r2SCAN+SOC gives the V_{Y}^{0} defect (next to 6 Ga, 1 Pd and 7 Pt) in Y2Pt3PdGa2 (P3m1) (32-atom cell, μi = μi(pure element)) (remark: doubtful: it includes the strain energy of another functional's geometry) a defect formation enthalpy ΔHf of 4.7 eV.